First-principles data

Task: estimate the PET-OMat-S (machine-learned potential) result for tetragonal Cr$_{2}$MoAg$_{12}$ (I4/m).
Answer: shear modulus (Hill average) 33.30 GPa, Young's modulus (Hill average) 88.38 GPa, elastic constant C11 120.8 GPa, elastic constant C12 61.45 GPa, elastic constant C13 75.50 GPa and elastic constant C33 100.7 GPa

Task: estimate the MACE-MPA-0 (machine-learned potential) result for Rb3NbO8 (I-42m).
Answer: shear modulus (Hill average) 17.75 GPa, Young's modulus (Hill average) 46.36 GPa, elastic constant C11 71.94 GPa, elastic constant C12 28.58 GPa, elastic constant C13 25.32 GPa and elastic constant C33 57.90 GPa

Task: estimate the MACE-MPA-0 (machine-learned potential) result for MoIrRu3Ni3 (P-4m2).
Answer: shear modulus (Hill average) 118.8 GPa, Young's modulus (Hill average) 310.5 GPa, elastic constant C11 356.7 GPa, elastic constant C12 214.6 GPa, elastic constant C13 215.0 GPa and elastic constant C33 412.5 GPa

Task: estimate the PET-OMat-S (machine-learned potential) result for Cs2SrClI3 (Immm).
Answer: shear modulus (Hill average) 4.73 GPa, Young's modulus (Hill average) 12.42 GPa, Poisson's ratio (Hill average) 0.314, longitudinal speed of sound in a polycrystal 2.233 km/s, transverse speed of sound in a polycrystal 1.164 km/s and elastic Debye temperature 103.7 K